DFT results

compound  space group  case  theory  remark  result
Be₆SiO₈  Pmn2₁, no. 31  -  r2SCAN meta-GGA  -  bulk modulus 183 GPa
Sr2MnWO6  P21/c  (11-2) surface  r2SCAN meta-GGA  -  surface formation energy 1.08 J m-2
B₃ON₂F  P2₁, no. 4  -  r2SCAN+rVV10  -  density ρ 2.22 g/cm^3; decomposition energy (negative if stable) 18 meV atom⁻¹; atomization energy per atom 6.58 eV/atom
Y₂Cu₃Zn₈Ga₆  R-3m, no. 166  (0001) surface  DFT (PBEsol)  -  surface formation energy 1.03 J m-2
rutile SnO2  P42/mnm  -  DD-r2SCANH with spin-orbit coupling  -  DD-r²SCANH Eg(min. direct) − Eg(fundamental) 0.00 eV
Ta₂VRe₂  I4/mmm, no. 139  (112) surface  r2SCAN meta-GGA  -  electron work function 4.06 eV
NdZnSi  P-6m2, no. 187  -  r2SCAN meta-GGA  -  bulk modulus 87 GPa
scandium niobate (ScNbO₄)  P2₁, no. 4  -  HSE06 hybrid DFT  -  magnetization M 0.00 μ_B/atom
BeAl2Se4  Pmn21  -  r2SCAN+rVV10  -  modulus of rigidity 31 GPa; modulus of elasticity 78 GPa
sulvanite-type copper tantalum telluride  -  temperature: 300  Boltzmann equation in PBEsol  -  directionally averaged lattice thermal conductivity κl at room temperature from the phonon BTE with PBEsol force constants 4.82 W m-1 K-1; PBEsol Boltzmann-transport lattice thermal conductivity κl along the lowest-κ direction at room temperature 4.82 W m-1 K-1; lattice thermal conductivity anisotropy κ_max/κ_min at room temperature (PBEsol, BTE) 1.00; average phonon linewidth-to-frequency ratio at room temperature from the Boltzmann transport equation with PBEsol 1.08 %; relative contribution of phonon coherences to the lattice thermal conductivity at room temperature (BTE, PBEsol) 1.10 %
SrGa₆  P4/mmm, no. 123  -  r2SCAN meta-GGA  -  volume 23.5 Å³/atom
YRuSi₃  I4mm, no. 107  -  r2SCAN meta-GGA  -  bulk modulus 130 GPa
Ti3Mo4C7  R3m  -  r2SCAN meta-GGA  -  volume 10.2 Å³/atom
Li₂FeRhO₄  Imma, no. 74  -  r2SCAN+U  -  volume 9.2 Å³/atom
CsZnInAs₂  Pnma, no. 62  wavelength: 850, thickness: 1500, diameter: 30, bias: 3, gap: HSE06, bands: hse06  a photodiode's simulation (drift-diffusion, with HSE06's gap and carriers and r2SCAN's spectrum)  -  photodiode cut-off frequency 26.12 GHz; quantum efficiency η at λ = 850 nm 100 %; bandwidth-efficiency product 26.02 GHz; saturation photocurrent per unit area 3344.4 A/cm²
Li₂Ga  Cmcm, no. 63  -  r2SCAN, for the best-conducting or the mean polarisation  above a zero of ε1 at 1.53 eV that is too damped to count  lowest plasmon energy (best-conducting or mean polarization) 12.16 eV